Simulation summary

With DFT (LDA), we obtain for the (110) surface of thortveitite-type In2Ge2O7 [C2/m] (10.5 Å film) (remark: doubtful: it includes the strain energy of another functional's geometry) a surface formation energy of 1.17 J m⁻².
With PBE+D3, we obtain for Mg₂N₄SiSn (100) [I4̄] (thickness t = 9.4 Å) (remark: doubtful: it includes the strain energy of another functional's geometry) a surface formation energy of 3.07 J m⁻².
With PET-OMat-S+D3(BJ) (machine-learned potential), we obtain for ferroelectric lithium niobate (112̄0) (thickness t = 7.7 Å) a surface formation energy of 1.39 J m⁻².
Calculations on B31 nickel monosilicide (010) (thickness t = 10.2 Å) with CHGNet 0.3.0 (machine-learned potential) yield a surface formation energy of 1.31 J m⁻².
Calculations on AlGa₄P₅ (100) [Imm2] (thickness t = 3.9 Å) with DFT-r2SCAN yield a surface formation energy of 0.74 J m⁻².
With DFT-PBE, we obtain for the (001) surface of CsReN2F2 [C2/c] (9.2 Å film) (remark: doubtful: it includes the strain energy of another functional's geometry) a surface formation energy of 0.02 J m⁻².
With rev-vdW-DF2, we obtain for NiPdSi₂ (001) [P2₁/m] (thickness t = 11.7 Å) (remark: doubtful: it includes the strain energy of another functional's geometry) a surface formation energy of 1.95 J m⁻².
Calculations on the (110) surface of LiCdPtSn [F-43m] (6.9 Å film) with DFT-r2SCAN yield a surface formation energy of 0.76 J m⁻².
Calculations on the (110) surface of NbP [I41md] (8.3 Å film) with SevenNet-0 (machine-learned potential) yield a surface formation energy of 1.64 J m⁻².
With DFT (LDA), we obtain for the (100) surface of K2NiAs2 [Cmcm] (6.4 Å film) a surface formation energy of 0.31 J m⁻².
Calculations on CuSe₂Zn (112̄0) [R3m] (thickness t = 4.0 Å) with DFT-PBE yield a surface formation energy of 0.30 J m⁻².
Calculations on the (111) surface of Au [Fm-3m] (16.5 Å film) with PBEsol+D3 (remark: doubtful: it includes the strain energy of another functional's geometry) yield a surface formation energy of 1.97 J m⁻². As measured, Au (Fm-3m) has a mean surface energy of 1.37 J/m² (in ultra high vacuum or helium).